Simulation summary

Within DFT (r2SCAN), TiNbO₄ [I4̄m2] is found to have a density of states within about 0.2 eV of the Fermi level of 0.429 states/eV per atom, a spin polarisation near the Fermi level of 76.05 % and a largest spin moment on one atom of 0.498 μB.
TaNbPd [P4/nmm] (-4.5% biaxial strain in the (001) plane) was studied in DFT-PBEsol, where its volume equals 16.0 Å³ per atom.
Ga₆As₅Sb [P3m1] (on the lattice of Al6As5Sb) was studied in DFT-PBEsol, where its shear modulus (Hill average) equals 38.25 GPa, its Young's modulus (Hill average) equals 95.30 GPa, its elastic constant C11 equals 118.4 GPa, its elastic constant C12 equals 38.85 GPa, its elastic constant C13 equals 29.55 GPa and its elastic constant C33 equals 129.9 GPa.
Within DFT-PBEsol, InGa6As5Bi2 [Imm2] is found to have a volume of 25.9 Å³ per atom.
Within mTASK, Rb₃RhClF₅ [Cm] is found to have a calculated band gap of 2.89 eV.
Na2TlFeO4 [P2/m] was studied in DFT (r2SCAN) (remark: doubtful), where its hole mass (harmonic mean over directions) equals 2.130 m_e.
Within SevenNet-l3i5 (machine-learned potential), Ca₆Ga₂O [Fm3̄m] (remark: without LO-TO splitting) is found to have a top optical phonon of 273 cm⁻¹.
Au₆In₅Bi [R32] (+3% uniaxial strain along [1-100]) was studied in OFR2, where its density of states within about 0.4 eV of the Fermi level equals 0.374 states/eV per atom.